Simulation summary

- adsorbate-free Ru (0001) facet, surface Ru atom (bonded to 9 Ru, and to Cl and Si of the adsorbate; level with the adsorbate-free surface's top heavy atom) beside intact adsorbed SiCl2, coverage 0.99 per nm²: RPBE ΔSCF on r2SCAN+rVV10 geometries (remark: its lab check passed, but had no case like this; at best metastable, as a reacted form is lower) core-level Ru 3d5/2 binding energy (from the Fermi level, calibrated to one measured line) 279.77 eV, core-level Ru 3d5/2 binding-energy shift (relative to the substrate's own line) -0.23 eV